| Formula | Space group | System | Method | Remark | Result |
|---|---|---|---|---|---|
| (100)-oriented Si0.5Ge0.5 with a 2×1 surface whose dimer atoms each carry one H | - | etch step (*Ge)(*Si)SiF2 + HF(g) + H2O(g) → (*Ge)SiF3 + *SiH + H2O(g) (HF breaking the Si-Si back bond, with H2O as the proton's relay; once the site has reacted with 1 HF), Si centre, initial d(Si–F) = 1.60, 1.61 Å, d(Si–Si) = 2.35 Å, d(Si–Ge) = 2.39 Å, breaking the bond initially 2.35 Å long, 1.22 nm² cell | r2SCAN+rVV10 | not checked against measurements; one random arrangement of the alloy | total adsorption energy of the two co-adsorbed reactants (negative for exothermic adsorption) -0.87 eV; E(separated products) − E(separated reactants) -1.31 eV; reaction energy before product desorption (relative to isolated reactants) -1.45 eV; desorption energy E_des of the volatile product 0.14 eV |
| vanadium(III) nitride (VN) | P-6m2 | palladium interstitial defect (Pd_i) | r²SCAN | not checked against measurements; it pushes an atom of V off its site | solution energy of Pd relative to bulk Pd 13.30 eV |
| one Si atom on free-standing monolayer h-BN with a nearest-neighbour vacancy pair | - | - | rev-vdW-DF2 on r2SCAN+rVV10 geometries | r2SCAN+rVV10 missed the one such barrier measured; partly strain, at r2SCAN+rVV10's lattice constant | energy of the penetration transition state with respect to the isolated atom -8.07 eV; ETS for crossing the sheet vs an adatom on the pristine sheet -7.30 eV |
| amorphous-phase GeS2 | - | reaction Ge-S + HBr → Ge-Br + H-S of one molecule with one Ge-S bond, attack on Ge bonded to 4 S, cleaving one typical 2.21 Å bond to S that bridges 2 Ge at 98° | r2SCAN on r2SCAN+rVV10 geometries | not checked against measurements; a learned potential made the glass | energy of the pre-reaction complex relative to the gas-phase molecule and the bare glass 0.72 eV |
| rutile tin(IV) oxide | P4_2/mnm | aluminum–aluminum complex (Al_Sn–Al_Sn), lowest-energy configuration for each charge state | HSE06 | the pair may not be bound; not checked against measurements | (-/2-) double acceptor level above the valence band 1.54 eV; pressure coefficient of the (-1/-2) transition level relative to the valence band maximum 1 meV/GPa; pressure coefficient of the (-1/-2) transition level relative to the conduction band, as depth below the CBM 54 meV/GPa |
| SiH3SiHSiH3 adsorbed on Si-terminated tetragonal MoSi2(112) precovered with 3.6 (Cp) per nm² | - | 1.65 nm² surface supercell | RPBE//rev-vdW-DF2 | the same calculation in rev-vdW-DF2 missed its lab check on clean surfaces; the layer rearranges into a higher form than its reference, and a lower one may exist; the search may have missed a lower arrangement of the layer | E_f (vs. SiH4(g), H2(g)) 1.82 eV |
| Ru(0001) slab with an ordered (2×2) overlayer of O adatoms in threefold hcp positions (¼ monolayer) | - | C atom (bonded to H, 2 C and Hf; one of 8 alike) of intact adsorbed Hf(MeCp)2Me(OMe), coverage = 0.57/nm2 | RPBE ΔSCF on r2SCAN+rVV10 geometries | its lab check passed, but had no case like this; at best metastable, as a reacted form is lower | EB(C 1s) (EF = 0, calibrated to one experimental line) 284.49 eV |
| In-Zn-O in the amorphous phase (In:Zn at. ratio 5:1) | - | O atom (bonded to 3 In; 2.70 Å from the defect) at an O vacancy (charge +2; the missing O was bonded to 3 In; nearest metals In at 2.3 Å, In at 2.4 Å, In at 2.4 Å, In at 3.2 Å and In at 3.5 Å) | r²SCAN | such values missed their lab check; a learned potential made the glass | NQCC C_Q for ¹⁷O -2.84 MHz; quadrupole asymmetry parameter η 0.63 |